Within r2SCAN+rVV10, an MFM capacitor at V = 0 (film: Pca21 Hf₀.₅Zr₀.₅O₂ (111), both electrodes: Ru (0001)) (6 cation planes thick, ordered alloy, hcp Ru strained to fit the film, abrupt single-domain model, polarization counted from cubic fluorite, with Pt in place of the metal of the electrode's first plane at its top interface, polarized toward the top interface, planes counted from the interface that the polarization points away from) (remark: not checked against measurements) is found to have an average atoms-in-molecules (AIM) charge per cation in cation layer 1 of 2.57 e, an average atoms-in-molecules (AIM) charge per cation in cation layer 2 of 2.67 e, an average atoms-in-molecules (AIM) charge per cation in cation layer 3 of 2.67 e, an average atoms-in-molecules (AIM) charge per cation in cation layer 4 of 2.67 e, an average atoms-in-molecules (AIM) charge per cation in cation layer 5 of 2.67 e and an average atoms-in-molecules (AIM) charge per cation in cation layer 6 of 2.58 e.
the gas-phase reaction W(CH₃O)₂Cl₃ + CH₃OH → W(CH₃O)₃Cl₂ + HCl was studied in ωB97X-D3(BJ), where its Δ_rS(298 K, 1 bar) equals -20.1 J/(mol K) and its zero-point energy correction to the reaction enthalpy equals -10.1 kJ mol⁻¹.
Within HSE06 on r2SCAN geometries, an O atom (bonded to 2 In and 1 Ga; 2.94 Å from the defect) at an O vacancy holding two H (charge 0; as two H on metals; the missing O was bonded to 1 In and 2 Ga; nearest metals Ga at 2.0 Å, Ga at 2.2 Å, In at 2.3 Å, Ga at 2.8 Å and Ga at 3.5 Å) in a-InGaO (In:Ga = 1:2) (remark: such values missed their lab check; a learned potential made the glass) is found to have a ¹⁷O C_Q of 4.48 MHz.
Within PBE0-D3(BJ) on r2SCAN+rVV10 geometries, the reaction Na-O + NH3 → Na-NH2 + H-O of one molecule with one Na-O bond in non-crystalline Na₂Si₂O₅ (at a representative 2.33 Å Na–O bond, with the attacked Na coordinated by 5 O, and the leaving O by 1 Si and 3 Na at 94°, 101° and 113° to that bond) (remark: not checked against measurements; a learned potential made the glass; other bonds change too; the search is unsure in glasses with a metal) is found to have a relative energy ΔE of the reactant complex (free gas + empty glass = 0) of -0.37 eV.
An O atom (bonded to 4 In at 2.18 to 2.35 Å) in amorphous In-Ga oxide (In:Ga = 3:1) (defect-free, quenched sample 6) was studied in HSE06 on r2SCAN geometries (remark: such values missed their lab check; a learned potential made the glass; the sign means little, as η is near 1), where its ¹⁷O C_Q equals 2.43 MHz.
Within optB88-vdW//rev-vdW-DF2, Ru(acac) adsorbed on Al/Ru-terminated RuAl(110) (acac: acetylacetonate) (remark: the same calculation in rev-vdW-DF2 missed its lab check) is found to have a formation energy referenced to solid Ru and gas-phase CH₄, H₂O and H₂ of 4.76 eV.
Indium replacing gallium paired with zinc replacing gallium in hexagonal gallium nitride (charge 0, spin 1/2, about Cs symmetry, nucleus: Ga with 4 N at 1.94 to 1.96 Å, 1.94 Å from the atom with the most spin) was studied in DD-PBE0 on HSE06 geometries, where its C_Q(⁶⁹Ga) equals 9.11 MHz and its spin density integrated over the atom's Voronoi cell equals -0.006 electrons.
Within rev-vdW-DF2, the TS for inward diffusion of H into FM Ni(100) (1.8 × 10¹⁴ H atoms/cm², between the preferred subsurface site in the top 2.15 Å and the preferred site 2.15–4.3 Å deep) is found to have a largest atomic displacement in the host lattice of 0.14 Å and a host strain energy E_strain of 0.24 eV.
Within DD-r2SCAN, As on Al's site in wurtzite AlN in P63mc (net spin 1 μB at charge -1 and 0 μB at charge -2) (remark: one charge is never the lowest (negative U); such values missed their lab check) is found to have a photon energy of vertical emission on electron capture at charge -1, if radiative of 0.57 eV, a vertical optical ionization energy, electron to the conduction band, initial charge state -2 of 2.58 eV, a vertical emission energy for radiative hole capture at charge state -2 of 4.06 eV and a vertical photoionization energy for hole emission from charge state -1 of 6.08 eV.
Within r2SCAN ΔSCF, an O atom (neighbours Ga at 1.83 Å (which has 4 O), Zn at 1.96 Å (3 O), In at 2.09 Å (5 O); 2.73 Å from the defect) at interstitial H (charge -1; as H on metal; nearest metals Zn at 1.6 Å, In at 1.9 Å, In at 3.0 Å, In at 3.4 Å and In at 3.5 Å) in amorphous In-Ga-Zn-O (In:Ga:Zn = 3:1:1) (remark: not checked against measurements; a learned potential made the glass; usually not the lowest form at this charge; without the cell's charged background, about 0.2 eV higher per unit of positive charge) is found to have a XPS chemical shift ΔE_b of the O 1s level relative to its mean in the defect-free film of -0.31 eV.
Within r²SCAN, a Zn atom (bonded to 3 O and 1 H; to 4 O without the defect; 1.59 Å from the defect) at an O vacancy holding two H (charge 0; as two H on metals; the missing O was bonded to 4 Zn; nearest metals Zn at 1.6 Å, Zn at 2.1 Å, Zn at 2.1 Å, Zn at 2.7 Å and Zn at 3.5 Å) in amorphous Ga-Zn oxide (Ga:Zn = 1:5) (remark: such values missed their lab check; a learned potential made the glass; includes a lasting rearrangement of the glass) is found to have a ⁶⁷Zn quadrupolar coupling constant C_Q of -21.1 MHz and an asymmetry η_Q of the quadrupole coupling tensor of 0.05.
the gas-phase dissociation YCp2H⁺ (rearranged) → YCpH + Cp⁺ was studied in ωB97M-V//ωB97X-D3(BJ) (remark: not checked against measurements), where its dissociation energy at 0 K equals 5.95 eV.
the reaction RuCl2(CO)3* → RuCl2(CO)2* + CO* on Ru(0001) precovered with 3.9 C2H5 per nm² (1.02 nm² cell) was studied in harmonic transition-state theory on optB88-vdW//rev-vdW-DF2 (remark: the same calculation in rev-vdW-DF2 missed its lab check on clean surfaces' barriers; may be too fast, as any rise to the separated fragments isn't counted), where its 200 °C forward rate constant, log10(k/s⁻¹) equals 7.7, its 300 °C forward rate constant, log10(k/s⁻¹) equals 8.6, its 400 °C forward rate constant, log10(k/s⁻¹) equals 9.2 and its log10 of the probability of reaction per impinging gas molecule at 300 °C, provided the layer does not block it equals 0.0.
Within HSE06 ΔSCF on r2SCAN+rVV10 geometries, a surface O atom (bonded to Zn, and to Si of the adsorbate; accepting an H bond from O; 0.6 Å above the adsorbate-free surface's top heavy atom) beside reacted trisilylamine (split into H8NSi3 (on O and Zn) and H (on Zn)) on ZnO(0001) (wurtzite, hydroxylated, 5.6 bridging OH/nm²) (0.92 nm⁻² coverage) (remark: its lab check passed, but had no case like this; the slab has an unscreened polarization field; the slab's own field lowers the top's lines by roughly 0.2 eV against the substrate's; other products may be lower) is found to have a binding energy E_b of the oxygen 1s level with respect to the vacuum level of the surface without adsorbates (calibrated to one measured line) of 533.72 eV and an O 1s chemical shift referenced to the substrate's own O 1s line of 0.60 eV.
Within PBEsol ΔSCF on r2SCAN+rVV10 geometries, a Ru atom (bonded to H and 6 C, and to 2 Si and Ni of the surface) of intact adsorbed Ru(EtCp)2 on bare NiSi(010), in the setting Pnma, whose b is the shortest axis (coverage 0.44 per nm²) (remark: its lab check passed, but had no case like this; the thin slab distorts; the surface is metastable, as it has a lower form; partly dissociated, with a bond stretched by over 18%; its calibration, in a metal, may not carry over; less sure for a transition metal in a compound) is found to have a Ru 3d5/2 binding energy (referenced to the Fermi level, calibrated to one measured line) of 279.96 eV.
Carbon replacing oxygen paired with yttrium replacing hafnium in ferroelectric orthorhombic hafnium oxide (charge 0, spin 1/2, on the O site with 4 Hf at a mean 2.18 Å, about C1 symmetry, nucleus: O with 2 Hf at 1.99 to 2.11 Å and 1 Y at 2.26 Å, 2.62 Å from the atom with the most spin) was studied in HSE (remark: the electron may be partly the host's own), where its PAW-sphere p spin population of the atom equals 0.025 electrons.
an extra Y atom in amorphous SiO2 with one OH group to six Si (Fermi level at mid-gap) was studied in HSE06 on r2SCAN geometries (remark: not checked against measurements; the glass is a bond-switching model), where its energetically favoured charge state equals 1 e.
Al(C2H5)3 adsorbed on Al/Ni-terminated NiAl(110) precovered with 1.2 iPr-dad per nm² (1.64 nm² cell, iPr-dad: 1,4-diisopropyl-1,4-diazabutadiene) was studied in rev-vdW-DF2 (remark: this method missed its lab check on clean surfaces; the clean surface's cell may differ in width), where its change in E_ads with respect to the pristine surface (positive = less strongly bound) equals 0.00 eV.
Within HSE, titanium replacing zinc in inverse spinel zinc orthostannate in P4₁22, tetragonal (at the 4a Wyckoff position with 6 O nearest neighbours, average distance 2.13 Å) (remark: this method missed its lab check on levels) is found to have an emission linewidth at 300 K for hole capture by the +1 charge state of 0.70 eV.
Within RPBE//rev-vdW-DF2, the dissociation of adsorbed MoF₆ into adsorbed MoF₅ and F on the Cl-covered, Si-terminated Mo₃Si(110) surface (7.4 Cl nm⁻²) (periodic surface cell of 1.35 square nanometres) (remark: the layer rearranges into a higher form than its reference, and a lower one may exist; the reactant is unbound in this method, so this means little; the top lies below the separated reactants or products) is found to have an energy barrier for the surface reaction from the adsorbed initial state of -0.01 eV.
the reactant complex of the gas-phase protolysis Ta(CH3)3Cl2 + CH3SH → Ta(CH3S)(CH3)2Cl2 + CH4 (singlet) was studied in PBE0-D3(BJ)//ωB97X-D3(BJ) (remark: not checked against measurements), where its enthalpy change from the free reactants at 298 K equals -23.1 kJ mol⁻¹.
Within r²SCAN, an O atom (bonded to 2 In and 2 Zn; 2.92 Å from the defect) at an O vacancy with one H 2.6 Å away (charge -1; as H on metal; the missing O was bonded to 1 In, 1 Ga and 2 Zn; the metals nearest to the vacant site are Ga at 1.6 Å, In at 1.7 Å, Zn at 2.2 Å, Zn at 2.3 Å and Zn at 3.6 Å) in amorphous In-Ga-Zn-O (In:Ga:Zn = 2:1:1) (remark: not checked against measurements; a learned potential made the glass; metals trap two of the electrons, and in HSE06 such forms are almost never as stable as charge +1; without the cell's charged background, about 0.2 eV higher per unit of positive charge; with the core hole its sign may differ) is found to have a ΔE_B(O 1s, initial state) with respect to the pristine-film O average of -0.23 eV and an initial-state O 1s core-level shift (CLS) from the same atom's binding energy in the pristine structure of -0.04 eV.
Within r²SCAN, Ru substituting for Si at the coincidence interface of tetragonal MoSi2(110) with Ti-terminated TiN(111) (one solute atom per 0.71 nm², matched at 4:9 surface cells, rotated by 0.1°, TiN strained by 0.9% and 0.6%) (remark: not checked against measurements; an idealized interface, with no sites tried inside the TiN; may not be fully relaxed; the conductor would break within itself first) is found to have an impurity segregation energy to the cleaved TiN face from substitutional solution in bulk MoSi₂ (negative favours segregation) of -2.20 eV.
Within ωB97X-D3(BJ), the gas-phase reaction Rh(OH)₂F₄ + H₂O → Rh(OH)₃F₃ + HF is found to have a Δ_rS(298 K, 1 bar) of -12.1 J/(mol K) and a zero-point energy correction to the reaction enthalpy of 4.0 kJ mol⁻¹.
The reaction Si-O + H2S → Si-SH + H-O of one molecule with one Si-O bond in hydrogen-free a-SiOC containing 9 at.% carbon (Si₄₂C₁₀O₆₄ cell) (reaction at the bond whose TS lies lowest of those examined) was studied in PBE0-D3(BJ) on r2SCAN+rVV10 geometries (remark: barely checked against measurements; the glass is a bond-switching model; probably about 0.2 eV too low, to judge by coupled cluster on molecules), where its transition-state energy above the molecule's lowest state beside the bond equals 0.95 eV.
One triplet O2 molecule in non-crystalline As₂Se₃ (at the bottleneck in one periodic cell, closest contact 2.83 Å between O of the gas and As of the glass, opening centred 2.22 Å from the nearest atom of the undisturbed structure) was studied in r2SCAN+rVV10 (remark: not checked against measurements; a learned potential made the glass; the search can miss sites where the gas takes an electron or reacts; what the saddle joins is unconfirmed; one of the path's saddles is unconfirmed, so the barrier may be too low; the top is approximate, as no saddle converged), where its activation energy for permeation, from the gas phase to the top of the easiest path through the glass equals 0.57 eV, its overall diffusion barrier along the optimal minimum-energy path (MEP) through the glass, referenced to the lowest-energy site equals 0.77 eV and its ZPVE contribution to the permeation energy barrier equals 0.02 eV.
an O vacancy in amorphous In2O3 (in cells of 150 atoms) was studied in HSE (remark: a learned potential made the glass; not checked against measurements; the RPA puts such levels lower in energy; leaves out sites that trap nothing; some of its traps are shallow in r2SCAN, and may ionise in a larger cell), where its σ of ε(+2/0) over sites equals 0.29 eV and its spread (1σ) of the +2/0 defect transition level over sites, once any downhill hop has occurred in each charge state equals 0.17 eV.
An ordered monolayer of the sulfonic acid C10H5F17O3S (R-SO3H → RSO3* + H*, R = 1H,1H,2H,2H-perfluorodecyl, H* on a surface anion) on clean monoclinic ZrO₂(001) was studied in BEEF-vdW on rev-vdW-DF2 geometries (remark: not checked against measurements; the surface may rebuild to a lower form; a small difference, which magnifies errors; at one density or more, includes a rearrangement of the surface), where its differential reaction energy per molecule from 1.86 to 2.48 molecules/nm² (negative = favorable) equals -2.8 eV and its differential reaction energy per molecule from 2.48 to 3.73 molecules/nm² (negative = favorable) equals -2.8 eV.
a bilayer of HfSSe (S-Hf-Se from the bottom) on GaSe midway between AbbA BaC and AbbA CbA stacking (sites labeled bottom to top, uppercase for anions and lowercase for cations, strained to the same lattice parameter) was studied in optB86b-vdW (remark: not checked against measurements; sensitive to the choice of valence shells), where its E − E(AbbA BaC) equals 7.10 meV per unit cell and its interlayer distance between facing atomic planes equals 3.224 Å.
Within r2SCAN ΔSCF on r2SCAN+rVV10 geometries, a Cl atom (in Cl2MoO; bonded to Mo, and to Ti of the surface; Cl-Mo 2.44 Å, Cl-surface Ti 2.58 Å) of reacted MoOCl4 (split into Cl2Mo (on Si and Ti), O (on Si and Ti) and 2 × Cl (on Ti)) on bare C54-TiSi2(001) (coverage 0.64 per nm²) (remark: not checked against measurements; the thin slab distorts; the surface is metastable, as it has a lower form; other products may be lower) is found to have a ΔBE(Cl 2p3/2) vs. Cl bonded to Mo in MoOCl₄(g) (adsorbate-free surface work function Φ added) of -3.73 eV, a Cl 2p3/2 BE shift, initial-state part (adsorbate-free surface WF added, reference: Cl bonded to Mo in gas-phase MoOCl₄) of -1.57 eV and a Cl 2p3/2 BE shift due to final-state effects, referenced to Cl bound to Mo in MoOCl₄ vapor (WF of the adsorbate-free surface added to the BE) of -2.16 eV.
Within r2SCAN with half a core hole, an O atom (neighbours Ga at 1.95 Å (which has 4 O), Zn at 2.07 Å (3 O), Zn at 2.09 Å (5 O), In at 2.11 Å (4 O); 2.42 Å from the defect) at an O vacancy (charge 0; the missing O was bonded to 1 In, 1 Ga and 1 Zn; nearest metals Ga at 1.6 Å, Zn at 1.8 Å, In at 2.5 Å, Zn at 3.2 Å and Ga at 3.3 Å) in amorphous In-Ga-Zn-O (In:Ga:Zn = 1:2:1) (spectral broadening 1 eV, measured ZnO peak used as the energy calibration standard) (remark: not checked against measurements; a learned potential made the glass) is found to have a σ_peak (O K-edge absorption, 1st of 4 peaks) of 0.48 Mb, a maximum cross-section σ_max of O K-edge absorption peak 2 of 4 of 1.42 Mb, an O K-edge XANES peak cross-section (peak 3 of 4) of 0.64 Mb and a σ_abs at the 4th of 4 O K-edge maxima of 0.49 Mb.
Within DD-PBE0 on HSE06 geometries, Ru on C's site in C in Fd-3m (charge +1, spin 1/2, about D2d symmetry, nucleus: Ru with 12 C at 1.82 to 2.58 Å, part of the defect and with the most spin) (remark: transition-metal guests' couplings missed their lab check; the orbital term is left out, and may be large) is found to have an isotropic hyperfine coupling constant a_iso for ruthenium-101 of 34.3 MHz and a ¹⁰¹Ru anisotropic hyperfine constant b (A∥ = a + 2b) of -33.4 MHz.